Computed values

Q: What does HSE06+D3(BJ) give for a Ca atom occupying a Hf lattice site (Ca_Hf) in CdI2-type HfTe2 (1 in 9)?
A: The electronic DOS in a window of about ±0.4 eV centered on the Fermi energy is 0.205 states/eV per atom.

Task: estimate the PBEsol result for ordered Zr0.75Ti0.25MoGe (space group Pm).
Answer: E_f -0.6 eV atom⁻¹

Task: estimate the PET-OMAD-S (machine-learned potential) result for Ti4NbCN4 (space group I4/mmm).
Answer: E_f -1.7 eV atom⁻¹

Task: estimate the r2SCAN result for a (010)-oriented surface of MnFe3Co2 (space group Cmmm) (17.9 Å film).
Answer: electronic DOS in a window of about ±0.2 eV centered on the Fermi energy 0.616 states/eV per atom, spin polarisation of the electronic states near the Fermi level -48.41 % and largest atomic spin magnetic moment 3.263 μ_B